{"formula": "tetragonal Ag2LaPd5", "sg": "I4/mmm, tetragonal", "xc": "MACE-MPA-0 (machine-learned potential)", "formation energy [eV/atom]": -0.4}
{"formula": "orthorhombic CuHfPt2", "sg": "Pmmn, orthorhombic", "xc": "BEEF-vdW", "remark": "doubtful: it includes the strain energy of another functional's geometry", "formation energy [eV/atom]": -0.8}
{"formula": "tetragonal La3N6V2", "sg": "I4/mmm, tetragonal", "xc": "r2SCAN meta-GGA", "formation energy [eV/atom]": -1.5}
{"formula": "Sr8Bi3SbO2", "sg": "Amm2", "xc": "MACE-MPA-0 (machine-learned potential)", "formation energy [eV/atom]": -1.5}
{"formula": "tetragonal CoPtZr4", "sg": "P4/mcc, tetragonal", "xc": "GGA-PBEsol", "formation energy [eV/atom]": -0.5}
{"formula": "monoclinic Pt2S4Te2V", "sg": "C2/m, monoclinic", "case": "two-dimensional crystal, 1-layer-thick film", "xc": "r2SCAN meta-GGA", "remark": "doubtful: it includes the strain energy of another functional's geometry", "formation energy [eV/atom]": -0.5}
{"formula": "monoclinic Ba2Cu2S5Th", "sg": "C2/m, monoclinic", "xc": "N12", "remark": "doubtful: it includes the strain energy of another functional's geometry", "formation energy [eV/atom]": -1.5}
{"formula": "In3GaAl3N7", "sg": "Cm", "xc": "PET-OMAD-S (machine-learned potential)", "formation energy [eV/atom]": -0.7}
{"formula": "tetragonal AlHfInTi", "sg": "I4/mmm, tetragonal", "xc": "DFT-LDA", "remark": "doubtful: it includes the strain energy of another functional's geometry", "formation energy [eV/atom]": -0.3}
{"formula": "Pd2Cu2Sn", "sg": "C2/m", "xc": "mBEEF", "remark": "doubtful: it includes the strain energy of another functional's geometry", "formation energy [eV/atom]": -0.3}
{"formula": "orthorhombic AuCu2Pd2", "sg": "Cmcm, orthorhombic", "xc": "r2SCAN meta-GGA", "formation energy [eV/atom]": -0.1}
{"formula": "HfTaW2Si2", "sg": "Fmm2", "xc": "HSE06 hybrid DFT", "remark": "doubtful: it includes the strain energy of another functional's geometry", "formation energy [eV/atom]": -0.4}